First-principles data

Task: estimate the r2SCAN on HSE06 geometries result for a missing O atom next to an Al-on-Ti substitution in tetragonal strontium titanium trioxide [I4/mcm] (charge +2, spin 1/2, on the O site with 4 Sr and 2 Ti at a mean 2.49 Å, about C1 symmetry, nucleus: Sr with 11 O at 2.63 to 2.88 Å, 2.78 Å from the atom with the most spin, mean of 2 alike) (remark: some of the distortion may be the host's own; the isotropic part lacks core polarization).
Answer: isotropic HFC of ⁸⁷Sr 1.15 MHz and ⁸⁷Sr anisotropic hyperfine coupling b (A∥ = a + 2b) -0.31 MHz

Q: What does HSE06 give for a Sr-on-Hf substitution next to a S-on-O substitution in m-hafnium(IV) oxide (charge -1, spin 1/2, on the O site with 3 Hf at a mean 2.08 Å, about C1 symmetry, nucleus: Sr with 6 O at 2.27 to 2.47 Å and 1 S at 2.92 Å, part of the defect, 2.92 Å from the atom with the most spin) (remark: this charge is never the stable one; the isotropic part lacks core polarization)?
A: The isotropic HFC of ⁸⁷Sr is -5.07 MHz and the ⁸⁷Sr anisotropic hyperfine coupling b (A∥ = a + 2b) is -2.17 MHz.